## otherwise H-covered Si(110), band of the antisymmetric deformation of SiH3 bonded to Si (mixed with the antisymmetric deformation of SiH3 bonded to Ge; 2 modes per cell) at the reacting site after the step Si2H6(g) → SiH3* + SiH3* (at two bonded surface atoms (bare Si and bare Ge)), 1.3 nm² cell
DFT (PBEsol) results
remark: not checked against measurements; the product may have lower forms; rough, from few k-points
infrared intensity per cell, sum of the two in-plane polarizations: 240 km/mol

## CH2CHCH2-precovered Rh(111) (3.0 CH2CHCH2 per nm²) with adsorbed (CH3)3CNH2, supercell area of 1.01 nm²
rev-vdW-DF2 results
remark: the layer rearranges into a higher form than its reference, and a lower one may exist
net QTAIM charge on the adsorbate: 0.13 e
Δφ on adsorption: -0.60 eV
highest harmonic wavenumber of the adsorbate: 3389 1/cm

## the reaction NiCl2* → NiCl* + Cl* on Ni-terminated δ-Ni2Si(100) (axes b < a < c) precovered with 5.7 I per nm², 1.05 nm² cell
r2SCAN+rVV10//rev-vdW-DF2 results
remark: the same calculation in rev-vdW-DF2 missed its lab check on clean surfaces' barriers; it may split as it lands; the barrier may be too low, as DFT didn't follow the whole path
forward activation barrier from the adsorbed reactant: 0.99 eV

## GaSb (F-43m) at 6.25% Te occupancy of the Sb site (1.1×10²¹ Te atoms per cm³), neutral dopants in a periodic supercell, lattice constants fixed at the undoped r2SCAN+rVV10 values, without SOC
TASK on r2SCAN geometries results
remark: not checked against measurements
impurity scattering potential for electrons (rms matrix element times cell volume) at q = 1.03 Å⁻¹ and 0.17 eV from the conduction band edge: 41 eV Å³

## SnF4(001), reaction Sn(N2H4)2* + 4 F* → Sn vacancy + SnF4(N2H4)2(g) at a top Sn atom (originally bonded to 6 F), 1.65 nm² cell
RPBE//r2SCAN+rVV10 results
remark: not checked against measurements
energy cost of releasing the etch product from the surface into the gas phase: 1.76 eV

## step TiCl* + H* → Ti* + HCl* on the Si/Ti-terminated Ti5Si3(0001) surface
RPBE//rev-vdW-DF2 results
remark: the program warned about an electronic state; the path's real top is probably higher; probably too high; only an estimate, as no saddle converged; the top lies below the separated reactants or products
ETS − EIS, with the reactants adsorbed separately as the initial state: 3.11 eV

## 4H-silicon carbide, Be substitutional on C, 4H polytype, charge -1, C1 but nearly C3v symmetry, local vibrational mode: the only one, in a phonon gap
PBEsol at r2SCAN's lattice results
remark: its lab check passed, but had no case like this
harmonic frequency: 646 1/cm

## Zn in place of one N atom 2.1 Å below the TiN(100) surface
rev-vdW-DF2 results
remark: this method missed its lab check on pure metals
defect formation energy of substitutional Zn at N site, referenced to elemental solid Zn and gaseous NH3 minus 3/2 H2: 6.29 eV
E_segr from a like site at 4.3 Å depth to this site (negative if exothermic): -0.11 eV